{"compound": "(0001) GdCo surface", "space_group": "R3̄m, rhombohedral", "method": "DFT (r2SCAN)", "surface formation energy [J/m^2]": 0.68}
{"compound": "Y₂ZnRuO₆", "space_group": "P2₁/c, monoclinic", "method": "DFT (r2SCAN)", "atomic volume [Å³/atom]": 11.5}
{"compound": "Ge5C2F2", "space_group": "P-1", "method": "r2SCAN+rVV10", "D_calc [g/cm3]": 4.21, "E_coh [eV per atom]": 4.83, "DOS at EF [per eV per atom]": 0.038}
{"compound": "ZnFe₂GeN₄", "space_group": "I4̄, tetragonal", "method": "DFT (r2SCAN)", "ΔHf [eV per atom]": -0.19}
{"compound": "In₃O₄", "space_group": "P1̄, triclinic", "method": "DFT (r2SCAN)", "net magnetization [Bohr magnetons per atom]": 0.00}
{"compound": "Mg₃CrRu₂", "space_group": "I4̄m2, tetragonal", "method": "DFT (r2SCAN)", "largest atomic magnetic moment [Bohr magnetons]": 2.07, "net magnetization [T]": 0.00, "spin polarization ratio at the Fermi energy (absolute value) [%]": 0.00, "energetic preference for ferromagnetism over the lowest-lying alternative ordering [meV per magnetic atom]": -36}
{"compound": "Nb2VSe9", "space_group": "P21/m", "system": "double counting: fixed, bands: pbesol, kelvin: 600", "method": "PBEsol+DMFT at 600 K with a fixed double counting, paramagnetic", "energy gap from paramagnetic DMFT [eV]": 0.0, "m*/m_band (DMFT)": 1.69, "Sommerfeld coefficient γ per formula unit from DMFT [mJ/(mol K²)]": 13.8, "largest screened local moment along one axis from paramagnetic DMFT [Bohr magnetons]": 0.86, "largest DMFT instantaneous on-site magnetic moment (z component) [Bohr magnetons]": 1.95}
{"compound": "manganese monosilicide", "space_group": "P4/mmm, tetragonal", "method": "DFT (r2SCAN)", "shear modulus G [GPa]": 42, "elastic modulus (E) [GPa]": 115}
{"compound": "BiFeInTe₄", "space_group": "Pc, monoclinic", "method": "r2SCAN+rVV10", "computed smallest direct gap [eV]": 0.38}
{"compound": "Ba₃La₂Sb₄", "space_group": "I4/mmm, tetragonal", "method": "DFT (r2SCAN)", "remark": "the magnetic order is undecided", "largest atomic magnetic moment [Bohr magnetons]": 0.09, "net magnetization [T]": 0.02, "spin polarization ratio at the Fermi energy (absolute value) [%]": 41}
{"compound": "Al₃Si", "space_group": "P4/mmm, tetragonal", "method": "DFT (r2SCAN)", "net magnetization [Bohr magnetons per atom]": 0.00}
{"compound": "Fe₉F₂₉", "space_group": "P6₃/m, hexagonal", "method": "r2SCAN+U", "atomic volume [Å³/atom]": 13.3}